Computed values

1. cadmium(II) telluride (CdTe), chlorine–sodium defect pair (Cl_Te–Na_Cd), charge 0, atom: Te with 3 Cd at 2.79 to 2.81 Å and 1 Na at 3.04 Å, 3.0 Å from the defect: r2SCAN ΔSCF (remark: such values missed their lab check, which had only other elements) Te 3d core-level shift relative to the perfect crystal -0.37 eV, initial-state term of ΔEB(Te 3d) (defective minus perfect crystal) -0.45 eV, core-hole screening component of the tellurium 3d XPS chemical shift vs. the defect-free crystal 0.08 eV